Calculated properties

Calculations on InAl<sub>3</sub>SbAs<sub>3</sub> [P3m1] (under biaxial strain of +3% in the (10-10) plane, other dimensions fixed) with HSE06 hybrid DFT (remark: without LO-TO splitting) yield a highest-frequency Γ mode without LO–TO splitting of 350 1/cm. Calculations on strontium copper nitride (Sr<sub>2</sub>CuN<sub>2</sub>) [I4/mmm] with r2SCAN meta-GGA yield an average DOS within approximately ±0.2 eV of the Fermi level of 0.768 states/eV per atom, an unscreened plasma energy averaged over polarisation directions of 2.535 eV, an unscreened plasma energy in the basal plane of 2.802 eV, an unscreened plasma frequency along c of 1.889 eV, a ρ<sub>0λ</sub> averaged over transport directions of 19.36 10⁻¹⁶ Ω m² and a ρλ figure of merit for basal-plane transport of 16.84 10⁻¹⁶ Ω m².